Computed values

compound, space group, system, functional, remark, result
"Pca2₁ ZrO₂ with 9.38% Cd on cation sites, compensated by vacancies on 4.69% of O sites", -, "fully relaxed, single Zr₂₉Cd₃O₆₁ SQS", r2SCAN+rVV10, the polar phase is strongly distorted, "Z*(Cd), mean 2.54 e; Z*(Zr), mean 5.32 e; Z*(O), mean -2.66 e"
4H-CSi, -, "defect pair of oxygen at an interstitial site and a silicon vacancy, 4H polytype, charge +1, spin 1/2, on the hexagonal site of Si, about Cs symmetry, nucleus: Si with 4 C at 1.87 to 1.98 Å, 3.15 Å from the atom with the most spin", DD-PBE0 on HSE06 geometries, "a lower, rearranged state exists", atomic spin population (Voronoi partitioning) 0.002 electrons
splitting of CH₃CO* into co-products CH₃* and CO* on the (111) face of molybdenum, -, -, harmonic transition-state theory on rev-vdW-DF2, this method missed its lab check on barriers, "decadic logarithm of the forward rate coefficient in s⁻¹ at 200 °C 6.8; decadic logarithm of the forward rate coefficient in s⁻¹ at 300 °C 8.0; decadic logarithm of the forward rate coefficient in s⁻¹ at 400 °C 8.8; log10 of the reverse rate constant in s⁻¹ at 300 °C, per site at unit coverages 3.4"
amorphous indium gallium zinc oxide with an atomic ratio of In:Ga:Zn = 1:4:1, -, "Ga atom (bonded to 4 O at 1.81 to 1.94 Å), non-defective cell, melt-quench realization 1", r2SCAN with semicore states, such values missed their lab check; a learned potential made the glass, ⁷¹Ga NMR quadrupolar coupling parameter C_Q 27.8 MHz
O-Ru(EtCp)* on amorphous Al₂O₃ (7.2 OH nm⁻²) formed from Ru(EtCp)2 and O-H* by EtCpH elimination, -, "H2 adsorbed, 1.11 nm² supercell", optB88-vdW//r2SCAN+rVV10, not checked against measurements; one patch of a glass that a learned potential made; the adsorbed molecule has a nearly broken bond; the slab has a lower form, molecular ΔE_ads (negative for binding) -0.11 eV
the gas-phase reaction Si(OEt)4 + H2S → Si(OEt)3(SH) + EtOH, -, -, CCSD(T)//PBE0-D3(BJ), not checked against measurements, ΔH(298 K) of reaction 61.9 kJ/mol
gas-phase abstraction Ru(PhEt)(chd) + OH → Ru(cyclo[C(CH2CH2)CHCHCHCHCH])(chd) + H2O, -, "PhEt: ethylbenzene, chd: 1,3-cyclohexadiene", r2SCAN-D4//ωB97X-D3(BJ), the same calculation in ωB97M-V missed its lab check on transition metals' reaction enthalpies, molar reaction enthalpy ΔrH at T = 298 K -76.0 kJ/mol
two-atom system of uncharged Ga and W in free space, -, "ΔE = E_pair − ΣE_atom, lowest electronic state identified", scalar-relativistic PBE0, "not checked against measurements; lacks spin-orbit coupling, which matters here", interaction energy at a separation of 1.6 Å 11.63 eV; interaction energy at a separation of 1.8 Å 4.202 eV; interaction energy at a separation of 2 Å 0.642 eV; interaction energy at a separation of 2.2 Å -0.891 eV; interaction energy at a separation of 2.4 Å -1.676 eV
cubic diamond (C), -, "substitutional indium impurity, net charge -1 e", PBEsol, "from a small supercell, whose images affect the defect strongly", diagonal element of the isotropic on-site force-constant matrix of In 46.0 eV/Å²
H₂* + Cl* → HCl* + H* over Ru(0001) at an Cl precoverage of 6.9 per nm², -, surface cell area 1.02 nm², RPBE//rev-vdW-DF2, -, Ea relative to separately adsorbed reactants 1.05 eV
gas-phase dissociative ionization e⁻ + IrCp(CO)(OH2) → IrCp(OH2)⁺ + CO + 2 e⁻, -, -, B2GP-PLYP-D3(BJ)//ωB97X-D3(BJ), not checked against measurements, 0 K thermochemical threshold energy 8.75 eV
gas-phase dissociation BH2(NHtBu) → BH2 + NHtBu, -, -, CCSD(T)//ωB97X-D3(BJ), not checked against measurements, bond dissociation energy (BDE) at 0 K 5.84 eV
perovskite SrTiO3, -, "(001) film at +3% biaxial strain, space group Ima2, pseudocubic axes a ≤ b", LDA, not checked against measurements; omits the quantum motion that keeps real SrTiO3 non-polar, mean polar displacement Δ_Ti along a 0.133 Å; average polar displacement of Ti along b 0.133 Å; avg. Ti polar shift ∥ c 0.000 Å
an interstitial O2 molecule in amorphous In-Ga oxide (In:Ga = 1:1), -, "charge -1, as a superoxide ion, with O bonded to In at 2.38 Å, In at 2.39 Å, and O bonded to Ga at 2.32 Å, In at 2.43 Å", r²SCAN, a learned potential made the glass, O–O bond length 1.319 Å; harmonic frequency of the defect's highest localized mode with the host clamped 1179 cm^-1; average Bader charge of those O atoms -0.40 e
Si3Ge (P-4m2) with P on 3.12% of the Ge sites (3.8×10²⁰ cm⁻³), -, "ordered alloy, periodic array of neutral dopants, at the undoped r2SCAN lattice, no spin-orbit coupling", TASK on r2SCAN geometries, not checked against measurements, calculated undoped band-gap energy Eg0 0.757 eV
"Lu-doped layered hexagonal GaN (8.33% of cation sites, layers held flat)", -, "epitaxially strained to the (0001) plane of the wurtzite phase at +2% biaxial strain, single Ga₄₄Lu₄N₄₈ SQS", PBEsol, not checked against measurements, energy above the wurtzite film 396.9 meV per formula unit
amorphous indium gallium zinc oxide with an atomic ratio of In:Ga:Zn = 3:2:1, -, "Ga atom (bonded to 4 O; to 5 O without the defect; 2.17 Å from the defect) at an O vacancy (charge 0; the missing O was bonded to 2 In and 2 Ga; nearest metals In at 1.9 Å, Ga at 2.2 Å, In at 2.3 Å, Ga at 2.4 Å and In at 2.9 Å)", r²SCAN, such values missed their lab check; a learned potential made the glass, ⁷¹Ga NMR quadrupolar coupling parameter C_Q -15.0 MHz; asymmetry parameter of the nuclear quadrupole interaction 0.25
"near-interface oxygen vacancy in a-SiO₂/a-InGaZnO₄, structural model 2", -, "a-InGaZnO₄ side, 1.2 Å from interface 1, local coordination 1 In + 2 Zn", HSE06, one site in one model; one charge is only metastable; the defect moves or rebonds away from this site; a nearby site is lower; not converged with the cell's size; a lower structure may be missing; this method missed its lab check, "E(+2/+1) − EV, with EV of amorphous InGaZnO₄ 3.63 eV; separation between the amorphous InGaZnO₄ conduction-band edge and the +2/+1 trap level, EC − Et -1.01 eV; E(+2/+1) − EV, with EV of amorphous SiO₂ 5.10 eV; separation between the amorphous SiO₂ conduction-band edge and the +2/+1 trap level, EC − Et 2.37 eV"
Al3Sc, Pm-3m, off-center S on Sc's site, r²SCAN, -, relaxation volume V_rel calculated with a supercell of 216 lattice sites 6.6 Å3; minimum interatomic distance between the defect atom and Al 2.35 Å; off-center displacement of the S defect atom 1.25 Å; QTAIM charge of the S defect atom -2.08 e
diffusion of interstitial Al along the Σ3(111)[11̄0] symmetric tilt grain boundary of RuAl with the CsCl structure, -, -, RPBE, "not checked against measurements; the defect's lowest form includes an antisite, and might come apart", energy barrier to migration along [11̄0] 1.61 eV; energy barrier to migration along [112̄] 1.61 eV
two-atom system of uncharged Zn and Sb in free space, -, "lowest-lying state found, classical elastic scattering, repulsive part of the interaction, Zn initially at rest, vs. Sb lab kinetic energy", scalar-relativistic r2SCAN, not checked against measurements, nuclear stopping cross-section Sn(E) at E = 286 eV 576 eV Å²; nuclear stopping cross-section Sn(E) at E = 859 eV 1110 eV Å²; nuclear stopping cross-section Sn(E) at E = 2862 eV 2060 eV Å²; nuclear stopping cross-section Sn(E) at E = 8587 eV 3250 eV Å²
clean 2×1-reconstructed Si(001) surface, -, "band of the antisymmetric C-H stretch of CH3 bonded to Si (2 modes per cell) at the reacting site after the step SiH3CH3(g) → SiH2CH3* + H* (at neighbouring atoms of two dimers in one row (bare Ge and bare Ge)), cell area 2.4 nm²", r2SCAN+rVV10, the product may have lower forms, "mean length of the bonds involved in the stretch 1.094 Å; k∥ (Cartesian, interatomic, along the bond) 30.1 eV/Å²"
"aqueous Si(OH)₃-C(SiH₃)₃ + F⁻ reaction (Si-C cleavage, SiC or SiCO cluster model)", -, "associative pathway, 3 additional explicit waters, etchant concentration 1 mol/L", ωB97M-V/SMD//B3LYP-D4, this method missed its lab check, "Gibbs free energy of the reactant complex relative to the separated reactants at 25 °C 5.9 kJ/mol; ΔG_TS1 relative to the sum of the isolated reactants (Si–F bond making, T = 25 °C) 44.6 kJ/mol; G_rel of the intermediate (adduct, 25 °C, separated reactants as reference) 38.7 kJ/mol; free energy of the second transition state (Si–C bond breaking and hydrogen transfer) relative to the isolated reactants at 25 °C 77.0 kJ/mol; Gibbs energy ΔG of the post-reactive complex relative to the reactants at infinite separation (25 °C) -45.7 kJ/mol"
gas-phase reaction AlCl2(NiPr2) → AlCl2(NHiPr) + propene, -, -, CCSD(T)//PBE0-D3(BJ), not checked against measurements, ΔH‡_298K for a single step 295.1 kJ/mol
the reaction Ru(C6H6)(chd)(g) + 16 Al(CH3)2Cl(g) → RuAl2(s) + 6 AlH(CH3)2(g) + 8 Al(CH3)Cl2(g) + 2 C6H6(g) + C2H2(g) + 10 CH3(g), -, "chd: 1,3-cyclohexadiene", CCSD(T) with measured sublimation enthalpies and rev-vdW-DF2's formation energy of the solid, -, ΔH_298K for the reaction 20.79 eV
HfSi, "Pnma, No. 62", "(101) face, outer planes as cut: Hf/Hf/HfSi/Si at depths of 0.0/0.4/1.5/1.9 Å, axes: 6.9 × 3.8 × 5.2 Å", r2SCAN+rVV10//rev-vdW-DF2, not checked against measurements, work function 3.8 eV
bare Cu(111), -, "reaction [C4H9N]H* + RuO4 → [C4H9N]ORuO2(OH)* at a full inhibitor layer of butylamine (bound by BuNH2 → C4H10N* + ½ H2; 6.1 per nm²), 1.48 nm² cell", rev-vdW-DF2//r2SCAN+rVV10, not checked against measurements, reaction energy from the separated reactants to the adsorbed products -0.88 eV
clean Ru(0001) slab relative to AlN(0001) with NH₃ on one quarter of the topmost Al atoms and NH₂ on all the others, -, "initial uptake of bis(ethylcyclopentadienyl)ruthenium after the inhibitor acetylacetone (enol) (100 Pa; a full layer wherever it stays), precursor pressure of 10 Pa", transition-state theory on optB88-vdW//r2SCAN+rVV10 (no better than guessing on published processes), "r2SCAN+rVV10 missed its lab check on sticking probabilities; first steps on ideal surfaces, not a film's selectivity; this approach missed its lab check on selectivity; uptake on AlN may be too low; uptake on Ru(0001) is rough", decadic logarithm of the uptake rate ratio r(Ru(0001))/r(AlN) at 150 °C 29.7; decadic logarithm of the uptake rate ratio r(Ru(0001))/r(AlN) at 250 °C 23.8; decadic logarithm of the uptake rate ratio r(Ru(0001))/r(AlN) at 350 °C 19.8
gas-phase reaction Sn(nBu)Cl3 → SnCl3 + nBu, -, -, PBE0-D3(BJ), -, bond-breaking enthalpy at 298 K 266.6 kJ/mol; entropy change of the reaction at 298 K and 1 bar 193 J/(mol K)
gas-phase reaction of PtCl₂(CO) with SiH₄ giving the oxidative-addition product PtH(SiH₃)Cl₂(CO), -, -, ωB97M-V//ωB97X-D3(BJ), "this method missed its lab check on activation energies; part of the path wasn't followed, so the barrier may be higher", "TS enthalpy at 298 K relative to separated reactants (singlet pathway, step 2 of 2) -102.7 kJ/mol"
Pt, Fm-3m, "interstitial C, in the lowest form on its migration path", PBEsol, this method missed its lab check, relaxation volume ΔV_rel 10.9 Å3
gas-phase dissociation PMe → P + CH3, -, -, CCSD(T)//ωB97X-D3(BJ), not checked against measurements, bond dissociation energy (BDE) at 0 K 2.61 eV